Simulation summary

| compound | symmetry | theory | E_onset (direct absorption, α = 1/μm) [eV] | calculated absorption onset relative to the band gap [eV] | E_onset (direct absorption, α = 10/μm) [eV] | direct contribution to the absorption coefficient at 589 nm [per μm] | photovoltaic efficiency limit of a 0.5 μm film from direct optical transitions [%] |
|---|---|---|---|---|---|---|---|
| lithium barium indium oxide LiBaInO3 | P21/m, no. 11 | r²SCAN shifted to the HSE06 gap | 4.49 | 0.22 | 5.27 | 0.00 | 0.0 |
| potassium chromium titanium oxide K3Cr3TiO8 | R-3m, no. 166 | r²SCAN+U shifted to the HSE06 gap | 4.12 | 0.22 | 4.49 | 0.00 | 0.0 |
| F6NaTeTl | P-31c, no. 163 | r²SCAN shifted to the HSE06 gap | 4.80 | 0.03 | 5.17 | 0.00 | 0.0 |
| strontium iron scandium oxide Sr2FeScO5 | Cmc21, no. 36 | r²SCAN+U shifted to the HSE06 gap | 4.36 | 0.16 | 4.70 | 0.00 | 0.0 |
| CsTlSnBr6 | P312 | r²SCAN+rVV10 shifted to the HSE06 gap | 2.76 | 0.18 | 2.84 | 0.00 | 5.0 |
| KNaIn2Br8 | I-4m2 | r²SCAN+rVV10 shifted to the HSE06 gap | 4.04 | 0.03 | 4.61 | 0.00 | 0.0 |
| (H3O)2GeF6·2H2O | P21/c, no. 14 | r²SCAN+rVV10 shifted to the HSE06 gap | 8.55 | 0.65 | 9.38 | 0.00 | 0.0 |
| lanthanum gold oxide La3AuO6 | P2/m, no. 10 | r²SCAN shifted to the HSE06 gap | 3.77 | 0.39 | 4.48 | 0.00 | 0.5 |